Zn$_4$Sn$_4$PNAs$_6$ in P1, no. 1 by r²SCAN (remark: doubtful: it includes the strain energy of another functional's geometry) → mixing energy relative to Zn$_2$Sn$_2$PAs$_3$ and Zn$_2$Sn$_2$NAs$_3$ in the C2 structure 14.65 meV atom⁻¹